compound & system & method & remark & core-electron binding energy shift ΔCEBE of Zn 2p from the Zn mean in the defect-free film [eV] \\
\hline
amorphous-phase InGaZnO$_4$ & Zn atom (with a share of the trapped electrons; neighbours O at 1.94, 1.99 and 1.99 Å; nearest metal In at 2.58 Å; 2.2 Å from the defect) at an O vacancy holding one H (charge -1; as H on metal; the missing O was bonded to 1 In and 3 Zn; nearest metals In at 1.4 Å, Zn at 2.2 Å, Zn at 2.4 Å, Zn at 3.0 Å and In at 3.2 Å) & LAK ΔSCF on r²SCAN geometries & not checked against measurements; a learned potential made the glass; metals trap two of the electrons, and in HSE06 such forms are almost never as stable as charge +1; includes a lasting rearrangement of the glass; without the cell's charged background, about 0.2 eV higher per unit of positive charge & -0.65 \\